Simulation summary

compound	case	theory	remark	result
amorphous Ga-Zn mixed oxide with a molar Ga-to-Zn ratio of 2:1	O atom (bonded to 2 Ga and 2 Zn; 2.95 Å from the defect) at interstitial H (charge -1; as H on metal; nearest metals Ga at 1.5 Å, Zn at 2.4 Å, Ga at 2.5 Å, Ga at 2.9 Å and Ga at 3.3 Å)	r2SCAN	such values missed their lab check; a learned potential made the glass; usually not the lowest form at this charge	quadrupole coupling C_Q of ¹⁷O 3.00 MHz; field-gradient asymmetry η 0.52
Y at the Σ9 (221)[1-10] symmetric tilt grain boundary in fcc Cu	substituting on the most open Cu site, one solute atom per 0.77 nm²	r2SCAN	this method missed its lab check	segregation energy from a substitutional site in bulk Cu (negative if bound) -1.32 eV